{"compound": "AgInS2", "space_group": "R-3m", "system": "at 8 GPa", "method": "HSE06", "theoretical smallest direct gap [eV]": 0.827, "experiment": "AgInS2 (chalcopyrite, I-42d) at ambient pressure: band gap = 1.9 eV (298 K, low-temperature form)"}
{"compound": "Al4GaP3As2", "space_group": "Cm", "method": "PET-MAD-S 1.6 (machine-learned potential)", "V/N [Å³/atom]": 21}
{"compound": "monoclinic FeCuBr2I2", "space_group": "No. 5", "method": "r2SCAN", "directionally averaged hole effective mass (harmonic mean) [m_0]": 1.356, "largest atomic spin magnetic moment [Bohr magnetons]": 3.730}
{"compound": "trigonal Al3Pt2", "space_group": "No. 164", "method": "r2SCAN", "unit-cell edge length a [Å]": 4.207, "unit cell dimension c [Å]": 5.194, "mass density [g/cm³]": 9.828, "average distance from each atom to its closest neighbor [Å]": 2.513, "minimum first-shell distance around Al [Å]": 2.496, "d_max from Al to its first coordination shell [Å]": 3.042, "experiment": "a = 4.208, c = 5.172 Å (Ni2Al3 type); Al3Pt2 (phase not stated): density = 9.862 g/cm³ (phase stable below 1794 K, X-ray)"}
{"compound": "In3Al2GaN5P", "space_group": "Cm", "method": "PET-OMat-S (machine-learned potential)", "Hill shear modulus [GPa]": 54.73, "Young's modulus (Voigt–Reuss–Hill average) [GPa]": 142.2, "ν (Hill average)": 0.299, "HV (empirical estimate) [GPa]": 8.264, "speed of sound (longitudinal, polycrystalline) [km s⁻¹]": 5.986, "shear sound speed (polycrystalline) [km s⁻¹]": 3.207}
{"compound": "VPt5", "space_group": "P4/mmm", "method": "PBEsol", "E_f [eV atom⁻¹]": -0.3}
{"compound": "rhombohedral YNaSSe", "space_group": "No. 160", "method": "AM05", "E_f [eV atom⁻¹]": -1.7}
{"compound": "orthorhombic Al4Ga4P5As3", "space_group": "No. 25", "method": "GFN1-xTB (tight binding)", "remark": "without LO-TO splitting", "highest-frequency Γ mode without LO–TO splitting [cm⁻¹]": 399}